Computed values

crystal	space group	case	measured	method	remark	result
HgZn3Se2Te2	R3m	-	-	MACE-MPA-0 (machine-learned potential)	-	cell volume per atom 28.4 A^3/atom
ordered SrZr0.5Ti0.5O3	Fm-3m	-	-	HSE06 hybrid DFT	-	electron effective mass 0.59 m_0
Ba1 Bi1 Ca1	P4/nmm	-	-	HSE06 hybrid DFT	-	bulk elastic modulus 22 GPa
Ba3ZnP2O	P4/mmm	-	-	SevenNet-l3i5 (machine-learned potential)	without LO-TO splitting	highest-frequency Γ mode without LO–TO splitting 396 cm-1
Ir3 Mn4 Pt1 Rh4 Si4	P-43m	-	-	HSE06 hybrid DFT	-	magnetization M 1.30 μB/atom
Ir4CuPt3	Fmm2	-	-	BEEF-vdW	-	cell volume per atom 14.9 A^3/atom
Ca1 Ge2 S3	P-3m1	-	-	HISS	-	theoretical energy band gap 1.63 eV
Fe3 Mn5	Cmmm	-	-	DFT (PBEsol)	-	formation energy 0.00 eV atom⁻¹
ordered HfRhGa0.5Al0.5	P-6m2	-	-	optB88-vdW	doubtful: it includes the strain energy of another functional's geometry	formation energy -0.74 eV atom⁻¹
Ag1 Al1 Cd2 Se4	P1	P1 order with 50% unlike pairs	-	HSEsol	-	theoretical energy band gap 1.04 eV
Co1 Ni2 Pt1 Si4	I4mm	+2.4% biaxial strain in the (001) plane	-	r²SCAN+rVV10+SOC	-	DOS within ~0.2 eV of E_F 0.305 states/eV per atom; strain energy E_s 12.52 meV per atom; average in-plane stress (σ_xx + σ_yy)/2 (tensile > 0) 6.636 GPa
Cu2HgHfS3Se	Cm	-	-	r2SCAN meta-GGA	-	electron effective mass 0.51 m_0
Cu1 F1 O2	C222_1	-1% biaxial strain in the (001) plane	-	r²SCAN+D3(BJ)	-	cell length a 5.635 Å; b 6.220 Å; cell length c 4.625 Å; density 4.692 g cm⁻³; average nearest-neighbor distance ⟨d_NN⟩ 1.597 Å; min. F–1NN distance 1.898 Å
Au1 Bi3 In3	I4mm	-	-	PET-OMAD-S (machine-learned potential)	doubtful: it relaxed to a cell whose proportions differ from the given one's by over 8%	cell volume per atom 26.2 A^3/atom
Au2 Pd6 Re1	C2/m	-	-	MACE-MPA-0 (machine-learned potential)	without LO-TO splitting	highest-frequency Γ mode without LO–TO splitting 180 cm-1
Al3 Cu2	P-3m1	-0.8% biaxial strain in the (10-10) plane	-	r²SCAN+D3(BJ)	-	theoretical energy band gap 0.00 eV
Be1 C1 N2	I-42d	+1.5% biaxial strain in the (001) plane, other dimensions held	-	HSE06 hybrid DFT	-	average nearest-neighbor distance ⟨d_NN⟩ 1.350 Å; min. C–1NN distance 1.220 Å; maximum first-shell bond length around carbon 1.220 Å
In1 P1 S3 Se1	P1	-	-	r2SCAN meta-GGA	-	formation energy -0.47 eV atom⁻¹
Ta2O5 (tantalum pentoxide)	Pbam	-	Ta2O5 (phase not stated): band gap = 4.0 eV (n-type)	DFT-LDA	-	theoretical energy band gap 2.96 eV
Zn2SnGeN4	Pmn21	+1.5% biaxial strain in the (010) plane	-	r2SCAN meta-GGA	-	hole effective mass (harmonic mean over directions) 0.356 m_0; strain energy E_s 5.432 meV per atom; average in-plane stress (σ_xx + σ_yy)/2 (tensile > 0) 4.801 GPa
MnS2 (manganese disulfide)	P6_3mc	spins up-down-up-down	-	r²SCAN+rVV10	-	magnetization M 0.00 μB/atom
As1 Sb1 U1	P4/nmm	-	-	DFT (PBEsol)	without LO-TO splitting	highest-frequency Γ mode without LO–TO splitting 181 cm-1
Au2 Nb3	I4/mmm	+1% biaxial strain in the (001) plane, other dimensions held	-	DFT (PBEsol)	-	theoretical energy band gap 0.00 eV
C2H8MgN2O4S2	P21/c	at 4 GPa	-	r²SCAN+D3(BJ)	-	theoretical min. direct gap 4.422 eV